BEEF-vdW gives cubic BaFeO3 a density of states within about 0.4 eV of the Fermi energy of 0.274 states/eV per atom, a spin polarization P close to the Fermi level of -24.17 % and a maximum atom-resolved spin moment of 2.903 μ_B.
DFT (PBEsol) gives ordered AgIn0.5Ga0.5Se0.5Te1.5 [P1, #1] a volume of 29.9 A^3/atom.
SG4 gives the (001) surface of Pd8AuSn2 [Immm] (12.0 Å film) (remark: doubtful: it includes the strain energy of another functional's geometry) a surface formation energy of 1.69 J m-2.
PET-OMat-S (machine-learned potential) gives MgSc4Al5 [P4/mmm] (remark: without LO-TO splitting) a top zone-centre optical mode of 276 cm⁻¹.
r2SCAN meta-GGA gives PtCo3Si2 [Pmc21] a net spin moment of 0.35 μ_B/atom.
HSE06 hybrid DFT gives a freestanding sheet of SrO4Cl2 a calculated max. energy gap near E_F of 4.733 eV and a calculated energy separation between the highest filled and lowest empty states of 4.733 eV.
TM predicts that the (110) surface of YbBr2 [Pbcn] (10.1 Å film) (remark: doubtful: it includes the strain energy of another functional's geometry) has a surface formation energy of 0.26 J m-2.
r2SCAN meta-GGA predicts that neutral C in an interstitial position in Y4GeBiSe2 [P2/m, #10] (32-atom supercell, elemental reference states) has an E_f of 2.25 eV.
HSE06 hybrid DFT predicts that the (001) face of Ba2VO4 [I4/mmm, #139] (t_film = 6.6 Å) (remark: doubtful: this k-mesh is coarse for a metal) has a valence band maximum below the vacuum level of 2.64 eV.
N12 predicts that a P substitutional on Sb (3-fold site) in BaSb3 [C2/m, #12] (on 1 of 24 sublattice sites) has a density of states within about 0.4 eV of the Fermi energy of 0.236 states/eV per atom.
mBEEF gives a neutral Si vacancy (next to 4 Si, 1 Ti and 3 V) in TiVSi4 [C2/m] (36-atom cell, from the pure elements) (remark: doubtful: it includes the strain energy of another functional's geometry) an E_f of 0.19 eV.
rVV10 gives NaAlP2Se6 [C2, #5] a calculated smallest direct gap of 1.786 eV.